DFT results

orthorhombic NbRu5 [Cmmm] (in the NbNi5 lattice) was studied in GGA-PBEsol, where its lowest optical phonon at the zone centre (negative if imaginary) equals 213.8 cm⁻¹.

Ni2Co3Pd [P-6m2] (-1% biaxial strain in the (11-20) plane) was studied in PET-OMat-S (machine-learned potential), where its lowest optical phonon at the zone centre (negative if imaginary) equals 70.71 cm⁻¹.

Hf2GaC [R-3m] was studied in PET-OMat-S (machine-learned potential), where its lowest optical phonon at the zone centre (negative if imaginary) equals 109.7 cm⁻¹.

Within GGA-PBEsol, trigonal Ga4Al2P5Sb [P3m1] (in the Ga4Al2As5Sb lattice) is found to have a lowest optical phonon at the zone centre (negative if imaginary) of 41.97 cm⁻¹.

chalcopyrite copper gallium ditelluride [I-42d] (uniaxial strain ε = -1.5% along [110]) was studied in r²SCAN, where its lowest optical phonon at the zone centre (negative if imaginary) equals 59.39 cm⁻¹.

cubic Nb3Au [Pm-3n] (biaxial ε_∥ = -1.5%, (111) plane) was studied in r²SCAN, where its lowest optical phonon at the zone centre (negative if imaginary) equals 78.80 cm⁻¹.

Within r²SCAN, rhombohedral ordered Cd0.8Hg0.2Te [R3m] ([11-20]–[0001] shear strain: +4.5%) is found to have a lowest optical phonon at the zone centre (negative if imaginary) of 17.05 cm⁻¹.

Within GGA-PBEsol, Ge3Si7 [R3m] (+1.5% biaxial strain in the (0001) plane) is found to have a lowest optical phonon at the zone centre (negative if imaginary) of 60.74 cm⁻¹.

Within GGA-PBEsol, tetragonal Fe4HfSi3 [P4/mmm] (biaxial ε_∥ = -1%, (001) plane) is found to have a lowest optical phonon at the zone centre (negative if imaginary) of 179.5 cm⁻¹.

chalcopyrite AgInS2 [I-42d] (-1% uniaxial strain along [100]) was studied in HSE, where its lowest optical phonon at the zone centre (negative if imaginary) equals 38.34 cm⁻¹.

Within GGA-PBEsol, rhombohedral lithium indium disulfide [R-3m] is found to have a lowest optical phonon at the zone centre (negative if imaginary) of 147.1 cm⁻¹, a mean electronic relative permittivity of 6.867 and a long-wavelength refractive index (mean over directions) of 2.620. Measurements on LiInS2 (Pna21) find a refractive index of 2.2455 (single crystal, at 600 nm, middle principal value, as-grown).

Within GGA-PBEsol, LiBaAs [P63/mmc] is found to have a lowest optical phonon at the zone centre (negative if imaginary) of 62.87 cm⁻¹.

Within GGA-PBEsol, monoclinic Sr2In2O2Te3 [C2/m] (in the Sr2Bi2O2Te3 lattice) is found to have a lowest optical phonon at the zone centre (negative if imaginary) of -34.40 cm⁻¹.

orthorhombic CaIrZn [Imma] was studied in PET-OMAD-S (machine-learned potential), where its lowest optical phonon at the zone centre (negative if imaginary) equals 73.50 cm⁻¹.

cubic Ta3Ni [Pm-3n] was studied in GGA-PBEsol, where its lowest optical phonon at the zone centre (negative if imaginary) equals 90.81 cm⁻¹, its electron-phonon coupling constant λ equals 0.759 and its electrons' mean free path at 300 K equals 2.500 nm.

Within PET-OMat-S (machine-learned potential), triclinic NaAgHgGeSSe3 [P1] (biaxial ε_∥ = -1%, (010) plane) is found to have a lowest optical phonon at the zone centre (negative if imaginary) of 25.25 cm⁻¹.